Simulation summary

Calculations on Mg substituting for Cu (site 2 of 3) in CoNi3Cu4 in P4mm (1 in 16) with r²SCAN+rVV10 yield an electronic density of states near the Fermi level (within about 0.4 eV) of 0.641 states/eV per atom, an electron spin polarization in an energy window around E$_{F}$ of -52.10 %, a net magnetic moment of the simulation cell (spin only) of 14.39 μB and a max. atomic spin moment m$_{s}$ of 1.995 μB.